Computed values

HSE06-D3(BJ) on r²SCAN+rVV10 geometries gives free-standing graphene with a single C vacancy whose 3 rim atoms are replaced by N (71-atom sheet supercell) a net spin moment of 1 Bohr magnetons.

r²SCAN on r²SCAN+rVV10 geometries predicts that a C atom (in C2H6AlO; bonded to 3 H and C) of the adsorbed product of the step O-AlEt2* + H2O → O-AlEt(OH)* + C2H6 (earlier: AlEt3 monomer binds at O-H and loses Et as C2H6) on a-Ta2O5 (4.7 OH/nm²) (θ = 0.79 nm⁻²) (remark: one small patch, and a learned potential made the glass; the surface is metastable, as it has a lower form; the product may have lower forms) has a ground-state QTAIM charge of C of 0.07 e, a Q_Bader of C (final state, incl. core-hole charge) of -1.10 e and an adsorbate Bader electron gain in the core-hole state (overstates charge transfer) of 0.08.

PBEsol on HSE06 geometries predicts that the O_N-C_B associate in BN [No. 216] (charge +1, spin 1/2, about C3v symmetry, nucleus: C with 3 N at 1.44 Å, part of the defect and with the most spin) has an A_iso(¹³C) of 144 MHz, a b(¹³C) (where A∥ = a + 2b) of 77.8 MHz and a net unpaired spin inside the atomic Voronoi polyhedron of 0.613 electrons.

r²SCAN on r²SCAN+rVV10 geometries gives a Cl atom (in AlCl2; bonded to Al, and to Ta of the surface) of the adsorbed product of the step AlCl3 → AlCl2* + Cl* on adsorbate-free Ta(110) (θ = 0.81 nm⁻²) (remark: the product may have lower forms) a ground-state QTAIM charge of Cl of -0.77 e, a Q_Bader of Cl (final state, incl. core-hole charge) of -0.14 e and an adsorbate Bader electron gain in the core-hole state (overstates charge transfer) of 0.60.

r²SCAN-D4//ωB97X-D3(BJ) gives the vapor-phase ligand metathesis of NbBr5 with BCl3 giving NbBr4Cl and BBrCl2 (remark: not checked against measurements) a relative enthalpy ΔH of the singlet TS in step 1 of 2 at 298 K (separated reactants as zero) of 10.1 kJ/mol.

r²SCAN+rVV10//rev-vdW-DF2 predicts that CH2CHN(CH2)CH2* → CH2CHNCH2* + CH2* on Al-terminated Ni2Al3(10-11) (remark: not checked against measurements) has a ΔrE for separately adsorbed species of -0.94 eV.

HSE06 gives the H_i-V_C associate in 4H-SiC (at a hexagonal (h) C lattice site, total spin moment 0 μB in the +3 charge state and 1 μB in the +2 charge state, a metastable rather than ground state in the +3 charge state) (remark: one charge is never the lowest (negative U); the carrier changes its orbital on the way; one vibration describes it poorly; such barriers missed their lab check, and real ones can be far lower) an Eb,p (classical, CC diagram, q = +2 before capture) of 0.04 eV and a Marcus barrier for hole capture in charge state +2 of 0.01 eV.

PBEsol on rescaled r²SCAN geometries predicts that a suspended (11-20)-oriented film, 0.68 nm in thickness, of Ru [No. 194] (slab of 5 atomic layers, ordered F adlayer (5 atoms/nm²) on the top surface, 300 K, transport along [1-100]) (remark: not checked against measurements; functionals differ widely on its moments) has a ballistic conductance per unit width of 6.05 G₀/nm, a ballistic conductance per unit cross-sectional area of 0.697 ×10¹⁵ S/m², a per-area ballistic conductance ratio (G/A)/(G/A)_bulk of 0.492, an electrical conductivity normalized to the bulk value for the same constant relaxation time of 0.157 and a ballistic conductance ratio G/G_clean (same crystallographic direction) of 0.848.

HSE06 gives interstitial N in GaAl3P4 [P-43m] (an ordered alloy, with the pure elements as reservoirs) (remark: a lower state may be missing; not checked against measurements) a formation energy (EF = Eg/2) of 1.88 eV, an equilibrium charge state for a mid-gap Fermi level of 0.00 e, an E_f(q = +2, EF = E_VBM) of 1.42 eV, an E_f(q = +1, EF = E_VBM) of 1.51 eV, an E_f(q = 0, EF = E_VBM) of 1.88 eV and an E_f(q = -1, EF = E_VBM) of 3.37 eV.

r²SCAN predicts that a Zn atom (bonded to 4 O; 3.48 Å from the defect) at an O vacancy holding one H (charge -1; as H on metal; the missing O was bonded to 2 In and 2 Zn; nearest metals In at 2.0 Å, Zn at 2.0 Å, In at 2.1 Å, Zn at 2.3 Å and Ga at 3.4 Å) in amorphous oxide with a metal composition of In:Ga:Zn = 2:1:2 (remark: not checked against measurements; a learned potential made the glass; it may ionize in a larger cell; metals trap two of the electrons, and in HSE06 such forms are almost never as stable as charge +1; without the cell's charged background, about 0.2 eV higher per unit of positive charge; with the core hole its sign may differ) has an initial-state ΔBE(Zn 1s) vs. the Zn mean in the defect-free film of -0.10 eV and a ΔEB(Zn 1s, initial state) with respect to the same site in the defect-free cell of -0.06 eV.

PBEsol on HSE06 geometries predicts that interstitial H (charge +1; 5.6 Å into the Al0.25Ga0.75As from the interface; nearest its centre are H at 0.0 Å, As at 1.5 Å and Ga at 1.9 Å) in a stack of pseudomorphic Al0.25Ga0.75As on GaAs(001) (remark: atoms' shifts narrowly missed their lab check; one small model of the interface; the alloy is an ordered stand-in) has a defect-induced initial-state As 3d core-level shift for one atom 3.3 Å from the defect center of 0.36 eV, a change in As 3d binding energy on introducing the defect (initial-state model, 6-atom average at 4.2 Å from the defect centre) of 0.22 eV, a defect-induced initial-state Ga 2p core-level shift for one atom 4.2 Å from the defect center of 0.24 eV and a defect-induced initial-state Al 2p core-level shift for one atom 4.2 Å from the defect center of 0.24 eV.

HSE06 on r²SCAN+rVV10 geometries gives 2H-MoTe2 (P63/mmc) with 6.25% of the Te atoms replaced by As (1.6×10²¹ cm⁻³) (layered bulk, neutral dopants in a periodic supercell, undoped r2SCAN+rVV10 lattice parameters, without SOC) (remark: not checked against measurements; its carriers are neither clearly free nor bound) an energy of the K conduction valley above the CBM, undoped host of 0.175 eV, a change on doping of the K conduction-band valley energy relative to EC of -0.068 eV and a depth of the K hole valley below the top of the valence band in the undoped host of 0.054 eV.

RPBE//r²SCAN+rVV10 predicts that the reaction O-H* + Ti(OiPr)4 → O-Ti(OiPr)3* + iPrOH (first ligand exchange) on hydroxylated monoclinic ZrO2 (-111) with a bridging OH density of 4.5 nm⁻² (slab area 1.33 nm² per cell) (remark: not checked against measurements) has an E(separated products) − E(separated reactants) of -0.52 eV, a reaction energy from separated reactants to separated products at the most favorable site found of -0.62 eV, a pre-desorption reaction energy E_rxn (vs. separated reactants) of 0.77 eV and a desorption energy of the gas-phase product of -1.28 eV.

RPBE predicts that a single Co adatom on bare C54-TiSi2(001) (reactive adsorption included) (remark: the same calculation in r2SCAN+rVV10 missed its lab check; may include a change of the surface itself; it reacts with the surface, and a lower structure may well be missing; the thin slab distorts; the surface is metastable, as it has a lower form) has a binding energy relative to the free atom (positive = bound) of 4.66 eV.

HSE06-D3(BJ)//r²SCAN+rVV10 gives the etch step *GaCl2 + Cl2(g) → *GaCl2-Cl + Cl (on 1 N), where Cl is shared with Ga (Cl2 splitting its Cl-Cl bond; once the site has reacted with 2 Cl2) on adsorbate-free GaN(10-10) (supercell cross-section 0.99 nm²) (remark: the reference surface relaxed to a lower form; the site starts with other ligands than the equation's) a calculated Eg of the thin slab before reaction, surface states included of 2.59 eV, a HOMO level of the slab before the etch step (E_vac = 0) of -6.95 eV and a lowest unoccupied level of the slab relative to the vacuum level before reaction of -4.37 eV.

LAK on r²SCAN geometries predicts that an H atom (neighbours In at 1.92 Å (which has 6 O), In at 1.93 Å (5 O); nearest O at 2.41 and 2.60 Å) at an O vacancy with one H 3.8 Å away (charge -1; as H on metal; the missing O was bonded to 3 In; the metals nearest to the vacant site are In at 1.8 Å, In at 1.9 Å, In at 2.2 Å, In at 3.5 Å and In at 3.5 Å) in amorphous In2O3 (remark: such values missed their lab check, which had only other elements; a learned potential made the glass; it may ionize in a larger cell; metals trap two of the electrons, and in HSE06 such forms are almost never as stable as charge +1) has a ²H C_Q of 0.045 MHz and an electric-field-gradient (EFG) asymmetry η of 0.43.

rev-vdW-DF2 predicts that Ru(cyclo[CH2CHCHCHCHCH]) adsorbed on Al/Ru-terminated RuAl(110) (remark: an adsorbate's ring lies on the surface, and has nearly left its metal) has a shortest adsorbate-surface Ru-Ru bond length of 2.32 Å, a shortest adsorbate-to-substrate Ru–Al bond distance of 2.47 Å, a shortest adsorbate-to-substrate C–Ru bond distance of 2.22 Å, a longest carbon-carbon bond length in the adsorbate of 1.53 Å and a r(Ru–C) within the adsorbate of 2.05 Å.

r²SCAN on HSE06 geometries predicts that Ag_Al in wurtzite AlN [No. 186] (charge 0, spin 1, about C1 symmetry, nucleus: Al with 4 N at 1.88 to 1.90 Å, 4.6 Å from the atom with the most spin) has an aluminum-27 nuclear quadrupole coupling eQV_zz/h of 3.30 MHz and a net unpaired spin inside the atomic Voronoi polyhedron of -0.001 electrons.

LAK on r²SCAN geometries predicts that an O atom (bonded to 2 Ga and 1 Zn at 1.77 to 2.14 Å) in a-GaZnO (Ga:Zn = 1:1) (no defects, quench #4) (remark: such values missed their lab check; a learned potential made the glass) has an oxygen-17 quadrupolar coupling C_Q of -4.69 MHz.

r²SCAN molecular dynamics predicts that the recoil ejection of MoH from the surface of H-modified Mo(110) (7.2 H nm⁻² added to the bare surface) (MoH kicked as a unit along the outward surface normal, shared ligands included, bound by 10 Mo-Mo, 1 Mo-H and 2 H-Mo bonds, Mo 1.11 Å below the topmost atom, 0.84 nm² supercell, T = 0 K, one 8.089 eV recoil trajectory) has a potential energy gained by the system at time 13.99 fs of 0.99 eV, a potential energy gained by the system at time 27.19 fs of 2.08 eV, a potential energy gained by the system at time 42.59 fs of 3.24 eV, a potential energy gained by the system at time 60.13 fs of 4.48 eV, a potential energy gained by the system at time 82.13 fs of 5.75 eV and a potential energy gained by the system at time 110.73 fs of 6.75 eV.

HISS predicts that V_P in zinc-blende GaP (total magnetic moment 0 μB for q = +3 and 1 μB for q = +2) (remark: one charge is never the lowest (negative U)) has a generalized coordinate change ΔQ, charge states +3/+2 of 4.05 amu^½ Å and a maximum ionic displacement between the +3 and +2 charge states of 0.24 Å.

transition-state theory on RPBE//r²SCAN+rVV10 gives the reaction SnH4(g) + H* → SnH3* + H2(g) (exchange with a surface group; the molecule's Sn atom gives one of its own H atoms to the leaving group, and takes the surface's) at a surface Si atom at a step's edge on H-covered Si(001)-2×1 with unrebonded SB steps (4.73 nm² cell) (remark: not checked against measurements) a log₁₀ of the rate of crossing the barrier from the gas, per free site, in s⁻¹, at p = 1 Torr and T = 400 °C of -11.3, a log₁₀ of the rate of crossing the barrier from the gas, per free site, in s⁻¹, at p = 1 Torr and T = 600 °C of -7.6, a log₁₀ of the rate of crossing the barrier from the gas, per free site, in s⁻¹, at p = 1 Torr and T = 800 °C of -5.2 and a log₁₀ of the rate of crossing the barrier from the gas, per free site, in s⁻¹, at p = 1 Torr and T = 1000 °C of -3.6.

r²SCAN+rVV10 gives Hf0.5Zr0.5O2 + 6.25 at.% K (cation basis), orthorhombic Pbca, antipolar, with 4.69% of O sites empty to balance the dopant charge (fully relaxed Hf15Zr15K2O61 supercell, one special quasi-random structure) (remark: not checked against measurements) a minimum pseudocubic lattice parameter of 5.001 Å, a bpc (apc ≤ bpc ≤ cpc) of 5.130 Å and a longest pseudocubic axis of 5.258 Å.

r²SCAN ΔSCF predicts that the S_O-Be_Ga associate in β-Ga2O3 [No. 12] (charge +3, on the O site with 4 Ga at 1.87 to 2.07 Å and the Ga site with 6 O at 1.94 to 2.07 Å, atom: S with 2 O at 1.58 to 1.59 Å, 1 Be at 2.12 Å and 1 Ga at 2.48 Å, part of the defect) (remark: such values missed their lab check, which had only other elements) has a S 2p core-level binding energy shift relative to substitutional S on the O site in charge state 0 of 5.67 eV, an initial-state S 2p binding-energy shift with respect to the S_O defect with charge 0 of 5.36 eV and a S 2p XPS shift due to final-state effects (referenced to sulfur substituting for oxygen in the 0 charge state) of 0.31 eV.

HSE06 gives the Ga_Hf-Al_Zr associate in HfZrO4 [No. 7] (polar orthorhombic phase, Hf and Zr in alternate (001) planes, charge -1, spin 1/2, about C1 symmetry, nucleus: O with 1 Al at 1.95 Å and 1 Zr at 2.42 Å, with the most spin) (remark: this charge is never the stable one) a principal component of A(¹⁷O) with the smallest absolute value of 76.8 MHz, a ¹⁷O principal hyperfine coupling constant (middle by magnitude) of 77.4 MHz, a largest-magnitude principal value of the ¹⁷O hyperfine tensor of -311 MHz and a core spin-polarisation contribution to A_iso(¹⁷O) of 111 MHz.

rev-vdW-DF2 gives the band of the Si-N stretch of NH2 bonded to Si (mixed with the motion of the slab's own bonds; 6 modes per cell) at the reacting site before the step N-H* + HfBr4 → N-HfBr3* + HBr on NH2/NH-terminated β-Si3N4(0001) (6.0 NH2 nm⁻², 6.0 NH nm⁻²) (supercell cross-section 1.5 nm²) (remark: not checked against measurements) an IR band intensity per simulation cell (electric field along the surface normal) of 120 km/mol.

LDA gives Sr-site co-substituted SrHfO3 perovskite (1 Bi + 1 Na, 8-f.u. cell) (lowest-energy configuration found, zero stress, space group Pm, pseudocubic axes a ≤ b ≤ c, single-domain response at 0 K and constant strain) (remark: the same calculation in r2SCAN+rVV10 missed its lab check; functionals give different space groups; the cell is polar, so this may be a frozen ferroelectric's response) a minimum principal static relative permittivity of 34.7, an intermediate principal static dielectric constant of 42.7 and a largest principal static dielectric constant of 56.1.

B3LYP-D4/C-PCM predicts that the first intermediate in the aqueous cleavage of the Si-O bond of Si(OH)3-OAs(OH)2 (a cluster model of arsenic-doped oxide) by HF with HCl (3 further explicit waters, etchant at 1 mol/L, its parts already together, associative path; at this point: adduct) has a Si(central)–O(leaving) bond length of 1.665 Å, a d(Si–F) of the new bond of 1.695 Å and an entering group–reaction centre–leaving group bond angle of 95 degrees.

PBE0-D3(BJ) on r²SCAN+rVV10 geometries gives the reaction Si-Si + HBr → Si-Br + H-Si of one molecule with one Si-Si bond in amorphous SiOₓ with x = 1.75 (modelled as Si40O70) (at one 2.32 Å bond picked for a low transition state, with the attacked Si bonded to 3 O and 1 Si, and the leaving Si to 3 O and 1 Si at angles of 104°, 114° and 115° to the bond) (remark: the glass is a bond-switching model) a calculated Eg (Γ point, unreacted cell without the molecule) of 6.54 eV, a calculated cell bandgap at the Γ point with the molecule adjacent, prior to reaction of 6.53 eV, a calculated supercell bandgap at the Γ point in the transition state of 6.18 eV and a calculated band gap Eg of the simulation cell (Γ point, product) of 6.21 eV.

r²SCAN predicts that a Zn atom (bonded to 4 O; 2.60 Å from the defect) at interstitial H (charge -1; as a hydroxyl; nearest metals Zn at 2.5 Å, Zn at 2.6 Å, Ga at 2.6 Å, Zn at 2.7 Å and Zn at 3.0 Å) in amorphous oxide with a metal composition of In:Ga:Zn = 5:1:6 (remark: not checked against measurements; a learned potential made the glass; it may ionize in a larger cell; metals trap two of the electrons, and in HSE06 such forms are almost never as stable as charge +1; includes a lasting rearrangement of the glass; without the cell's charged background, about 0.2 eV higher per unit of positive charge; with the core hole its sign may differ) has an initial-state ΔBE(Zn 1s) vs. the Zn mean in the defect-free film of -0.05 eV and a ΔEB(Zn 1s, initial state) with respect to the same site in the defect-free cell of -0.18 eV.

ωB97M-V/SMD//B3LYP-D4 with no outer waters predicts that aqueous-phase [Fe(C6H9N3O2)(OH)(H2O)3]2+ (octahedral, sextet, ligand bound by 1 carboxyl O and 1 ring N, protonated at amine N and ring N; ligand, in any protonation state: L-histidinate) has a Fe-O(carboxyl) bond order (Wiberg) of 0.24, a WBI(Fe–N_ring) of 0.28, a WBI(Fe–OH) of 0.65, a smallest Fe–O(water) Wiberg bond index (WBI) of 0.18 and a maximum iron–water bond order (Wiberg) of 0.20.

optB88-vdW//rev-vdW-DF2 gives O2* → 2 O* on CH2CHCH2-precovered Rh(211) (2.8 CH2CHCH2/nm²) (cell cross-section 1.07 nm^2) (remark: the same calculation in rev-vdW-DF2 missed its lab check on clean surfaces' barriers) an energy barrier for the surface reaction from the adsorbed initial state of 0.24 eV and a transition-state energy relative to that on the clean surface, both referenced to the gas phase of 0.28 eV.